Calculated properties

According to GGA-PBEsol, BaSrTiZrO6 in F-43m, no. 216 ((001) in-plane biaxial strain of -1.6%) (remark: doubtful) has a hole eff. mass (directional harmonic avg.) of 1.191 m₀. According to GGA-PBEsol, MnSeTe in P2_1/c, no. 14 (uniaxial strain ε = -2.4% along [001]) has a longest Te–X distance (X = first-shell neighbor) of 2.834 Å and an average lateral strain of 0.290 %. According to GGA-PBEsol, In3Ga3PAs5 in Pmm2 (+0.75% uniaxial strain along [001]) has a strain-induced change in total energy of 0.263 meV atom⁻¹ and a uniaxial stress (tension positive) of 0.478 GPa. According to SevenNet-l3i5 (machine-learned potential), ordered Mg0.5Zn0.5Se in P3m1, no. 156 has a mean atomic volume of 25.4 Å³ per atom. According to GGA-PBEsol, TiW4 in Fmmm (+1.6% biaxial strain in the (001) plane) has a longest W–X distance (X = first-shell neighbor) of 2.780 Å and a strain perpendicular to the (001) plane of -1.395 %. According to r²SCAN, PbSrZr2O6 in Amm2, no. 38 has a calculated lowest direct bandgap of 4.106 eV. According to PET-MAD-S 1.6 (machine-learned potential), Ga4Al3Sb3As4 in R3m has a mean atomic volume of 25.5 Å³ per atom. At the r²SCAN level, ZrTiSiGe in Pmm2, no. 25 (remark: doubtful: it includes the strain energy of another functional's geometry) shows a ΔEf of -0.54 eV/atom. According to CHGNet 0.3.0 (machine-learned potential), EuOs4Sb12 in Im-3, no. 204 has a mean atomic volume of 24.8 Å³ per atom. At the GGA-PBEsol level, CuPdNiGa in F-43m shows a DOS near EF (about ±0.2 eV) of 0.549 states/eV per atom and a mean Fermi velocity ⟨vF⟩ of 5.472 10⁵ m/s. At the MACE-MPA-0 (machine-learned potential) level, BaPbNb2O6 in P4/mmm, no. 123 (remark: without LO-TO splitting) shows a top zone-centre optical mode of 441 cm-1. At the LDA level, ordered Sn0.25Ge0.75S in Pm, no. 6 shows an effective mass of electrons of 0.24 m₀.